r2SCAN gives Fe2In (P-3m1) (on the lattice of Fe2Al) a compression modulus of 283 GPa.

PBEsol gives Pd$_{4}$In$_{3}$ (No. 148) an E$_{form}$ of -0.5 eV atom⁻¹.

PBEsol gives CoNi$_{5}$ (No. 12) (-2% biaxial strain in the (001) plane) an a-axis lattice constant of 4.155 angstrom, a unit-cell edge length b of 7.192 angstrom, a c-axis lattice parameter of 4.277 angstrom, a density ρ of 9.684 g/cm³, a nearest-neighbor distance averaged over all atoms of 2.393 angstrom and a shortest Ni nearest-neighbour distance of 2.387 angstrom.

MACE-MPA-0 (machine-learned potential) predicts that RhCu$_{4}$Al$_{5}$ (No. 12) has a compression modulus of 126 GPa.